| Crystal | Space group | System | Functional | Remark | Result |
|---|---|---|---|---|---|
| Sr2HfPbO6 | I4/m | - | DFT (LDA) | - | D_calc 8.012 g/cc; mean NN distance 2.155 Å; a-axis lattice constant 5.716 Å; c-axis lattice parameter 8.333 Å; mean Pb-site bond distance (CN = 6) 2.133 Å |
| Ga3Al3Sb3Bi2As | Cm | 3 GPa | DFT-PBE | - | a-axis lattice constant 7.452 Å; b lattice parameter 12.92 Å; c-axis lattice parameter 7.449 Å; D_calc 5.638 g/cc; mean NN distance 2.575 Å; distance from aluminum to the closest atom in its first coordination shell 2.458 Å |
| MgHg2PAs | P3m1 | - | TPSS | - | volume per atom 22.1 Å3/atom |
| In2AlBC2 | P-6m2 | at 2 GPa | vdW-DF2 | - | DOS within ~0.2 eV of E_F 0.272 states/eV per atom |
| TaNbC2 | P4/mmm | under biaxial strain of -1% in the (110) plane | DFT-PBEsol | - | DOS within ~0.2 eV of E_F 0.331 states/eV per atom; mean Fermi velocity ⟨v_F⟩ 8.724 10⁵ m/s; energy relative to the unstrained structure 5.904 meV atom⁻¹; half-trace of the in-plane stress tensor (compression negative) -8.807 GPa |
| Zn2Sn2C3 | R3m | - | DFT-PBE | doubtful: it includes the strain energy of another functional's geometry | formation energy from the elements 0.94 eV per atom |
| Li2SbTaO6 | R3 | - | MACE-MPA-0+D3(BJ) (machine-learned potential) | without LO-TO splitting | maximum zone-center phonon frequency (no LO-TO splitting) 732 cm⁻¹ |
| TaW3S4Se4 | P3m1 | +2.4% [1-100]/[11-20] shear strain | GFN1-xTB (tight binding) | - | calculated energy gap 0.00 eV |
| Ag2Cu3NiIn2 | R3m | 3 GPa | PET-OMAD-S (machine-learned potential) | - | volume per atom 14.5 Å3/atom |
| Ga5PAs4 | R3m | under biaxial strain of +2% in the (0001) plane | DFT-PBE | - | volume per atom 23.9 Å3/atom |
| ZrTi3Si4 | Pmm2 | - | DFT-PBEsol | - | volume per atom 15.2 Å3/atom |
| CdSnS3 | R3m | -1.5% uniaxial strain along [1-100] | PBE+D3 | - | DOS within ~0.2 eV of E_F 0.248 states/eV per atom |
| SbTaO4 | I-4m2 | - | DFT (r2SCAN) | doubtful | electron effective mass 0.56 m_e |
| MgCdZn2S4 | Amm2 | - | HSE06@PBE | - | calculated minimum direct band gap 3.031 eV |
| Zn4GeSiO8 | I-4 | - | mBJ | - | calculated energy gap 4.38 eV |
| Ga2PAs | Pmn21 | - | MACE-MPA-0 (machine-learned potential) | - | lowest q = 0 optical phonon frequency ν_opt (minus sign if imaginary) 75.91 cm⁻¹ |
| Cu2ZnSnO4 | P-3m1 | 4 GPa | DFT-PBEsol | - | magnetization M 0.00 Bohr magnetons per atom |
| Al3SbAs2 | I-4m2 | - | DFT-PBEsol | - | transverse wave speed c_T in a polycrystalline solid 2.987 km/s; θ_D from the mean sound velocity 338.8 K |
| Ni2AuSn | Fm-3m | - | DFT-PBEsol | - | DOS within ~0.2 eV of E_F 0.525 states/eV per atom; mean Fermi velocity ⟨v_F⟩ 6.673 10⁵ m/s |
| Zr4WC5 | R-3m | +3% uniaxial strain along [0001] | DFT-PBEsol | - | a-axis lattice constant 3.226 Å; c-axis lattice parameter 41.04 Å; D_calc 8.199 g/cc; mean NN distance 2.292 Å; distance from tungsten to the closest atom in its first coordination shell 2.222 Å; d_max from W to its first coordination shell 2.222 Å |
| Ga2AlAs3 | Imm2 | - | DFT-PBEsol | - | volume per atom 22.8 Å3/atom |
| Fe7Ni | C2/m | under biaxial strain of -1% in the (001) plane | DFT-PBE | - | magnetization M 2.02 Bohr magnetons per atom |
| Li10Mn3F16 | R-3m | - | PBE+U | - | a-axis lattice constant 6.062 Å; c-axis lattice parameter 28.66 Å |
| Sr2SbF | P4/mmm | - | RPBE | - | elastic constant C13 11.74 GPa; elastic constant C33 79.60 GPa; elastic constant C44 18.32 GPa; ν_H 0.230; v_L (polycrystal) 4.053 km/s; transverse wave speed c_T in a polycrystalline solid 2.400 km/s |
| hexagonal diamond elemental silicon | - | biaxially strained by -2.25% in the (0001) plane, cell otherwise fixed | DFT-PBEsol | - | mean NN distance 2.310 Å; distance from silicon to the closest atom in its first coordination shell 2.310 Å; d_max from Si to its first coordination shell 2.344 Å |
| Sc2AlB3N6 | P3m1 | - | DFT (LDA) | - | calculated energy gap 0.00 eV |
| W6PtAg | Pm-3 | - | revPBE | doubtful: it includes the strain energy of another functional's geometry | formation energy from the elements 0.32 eV per atom |
| InSbS3 | R3m | in the InSbSe3 lattice | PBE+D3(BJ) | - | mean NN distance 2.684 Å; average distance from the S site to the atoms in its nearest-neighbour shell 2.763 Å |
| ScTaN2 | P63/mmc | +4.5% [0001]/[1-100] shear strain | DFT-PBE | - | calculated energy gap 0.00 eV |
| Ba2ZnTeO6 | Fm-3m | - | DFT-PBEsol | without LO-TO splitting | maximum zone-center phonon frequency (no LO-TO splitting) 678 cm⁻¹ |
| LuGaO3 | P63cm | - | DFT (r2SCAN) | - | arithmetic mean of the Voigt and Reuss shear moduli 86.96 GPa; isotropic Young's modulus in the Voigt–Reuss–Hill (VRH) scheme 225.5 GPa; elastic constant C11 259.1 GPa; elastic constant C12 121.1 GPa; elastic constant C13 146.4 GPa; elastic constant C33 341.1 GPa |
| Ge2ZrSnO6 | R3m | -1% biaxial strain in the (10-10) plane | LAK | - | volume per atom 14.1 Å3/atom |